First-principles data

* Mg2Cd3S4Te (R3m), (11-20) surface, 6.3 Å slab: r²SCAN surface energy 0.47 J/m2
* BiSO3F (P2_1/m), (010) surface, 7.1 Å slab: r²SCAN surface energy 0.25 J/m2
* In4GeS3 (Pmmn), (100) surface, 8.3 Å slab: optPBE-vdW (remark: doubtful: it includes the strain energy of another functional's geometry) surface energy 0.38 J/m2
* Ga3NP2 (I-4m2), (100) surface, 7.3 Å slab: SCAN+rVV10 (remark: doubtful: it includes the strain energy of another functional's geometry) surface energy 0.98 J/m2
* Cd2ZnSe3 (P3m1), (11-20) surface, 10.5 Å slab: MACE-MPA-0 (machine-learned potential) surface energy 0.24 J/m2
* HfZrAg (I4mm), (110) surface, 11.3 Å slab: r2SCAN+SOC (remark: doubtful: it includes the strain energy of another functional's geometry) surface energy 1.96 J/m2
* V3Ru (Fm-3m), (110) surface, 10.4 Å slab: r2SCAN+SOC surface energy 3.03 J/m2
* ZrTi6Ge4 (R-3m), (0001) surface, 14.0 Å slab: HSE (remark: doubtful: it includes the strain energy of another functional's geometry) surface energy 1.93 J/m2
* MgHf5Ir6 (Immm), (001) surface, 19.6 Å slab: rev-vdW-DF2 (remark: doubtful: it includes the strain energy of another functional's geometry) surface energy 2.33 J/m2
* ordered W0.5Mo0.5Si (P4mm), (110) surface, 11.2 Å slab: optB86b-vdW (remark: doubtful: it includes the strain energy of another functional's geometry) surface energy 2.52 J/m2
* Ca2RuH6 (Fm-3m), (111) surface, 16.4 Å slab: GGA-PBEsol surface energy 0.59 J/m2
* Ba2TiSe4 (I4/mmm), (100) surface, 7.4 Å film: r²SCAN surface energy 0.49 J/m2
* NbNi2 (I4/mmm), (001) surface, 3.9 Å film: MS1 surface energy 2.63 J/m2
* SrPdSi (P213), (001) surface, 9.7 Å film: r²SCAN surface energy 1.14 J/m2
* TiAg2Cu3Al4 (Cm), (010) surface, 6.2 Å slab: PET-OMat-S (machine-learned potential) surface energy 1.09 J/m2
* Ba2Pd6GaAs (R-3m), (11-20) surface, 9.9 Å film: r²SCAN surface energy 0.98 J/m2
* V4WIr5 (P4/mmm), (110) surface, 5.8 Å film: GGA-PBEsol surface energy 3.47 J/m2
* BaRhB (P4/nmm), (100) surface, 9.7 Å slab: LDA (remark: doubtful: it includes the strain energy of another functional's geometry) surface energy 1.27 J/m2
* Zr4N5 (I4/m), (100) surface, 14.4 Å slab: MS0 (remark: doubtful: it includes the strain energy of another functional's geometry) surface energy 1.31 J/m2
* Fe4Co3Pd (I4/mmm), (100) surface, 5.8 Å slab: HSE (remark: doubtful: it includes the strain energy of another functional's geometry) surface energy 2.15 J/m2
* W5Mo4 (I4/mmm), (110) surface, 13.3 Å film: r²SCAN surface energy 3.21 J/m2
* Mg2AgAlS4 (I-42m), (100) surface, 14.2 Å slab: vdW-DF3-opt2 (remark: doubtful: it includes the strain energy of another functional's geometry) surface energy 1.00 J/m2
* K2SrCd2O4 (C2/m), (010) surface, 7.4 Å film: GGA-PBEsol surface energy 0.61 J/m2
* MoPt8 (I4/mmm), (100) surface, 8.3 Å slab: LDA (remark: doubtful: it includes the strain energy of another functional's geometry) surface energy 2.70 J/m2
* Nb2V3Mo2 (R-3m), (0001) surface, 6.2 Å slab: r²SCAN surface energy 2.72 J/m2
* V3Mo (Immm), (010) surface, 12.8 Å slab: SOGGA (remark: doubtful: it includes the strain energy of another functional's geometry) surface energy 2.97 J/m2
* BaHOBr (Pnma), (010) surface, 10.8 Å slab: GGA-PBEsol surface energy 0.32 J/m2
* Mn2Sn3O8 (C2/m), (110) surface, 10.5 Å film: rigid-ion Morse (force field) surface energy 1.43 J/m2
* Mg2PbS3 (P-3m1), (11-20) surface, 5.7 Å slab: PET-OMat-S (machine-learned potential) surface energy 0.72 J/m2
* TaFeRhZn (F-43m), (110) surface, 4.2 Å slab: GGA-PBEsol surface energy 2.40 J/m2
* RhCu2 (P-3m1), (0001) surface, 12.5 Å slab: SevenNet-l3i5 (machine-learned potential) surface energy 1.28 J/m2
* NiAgCu4 (P-3m1), (10-10) surface, 9.0 Å film: HSE (remark: doubtful: it includes the strain energy of another functional's geometry) surface energy 1.12 J/m2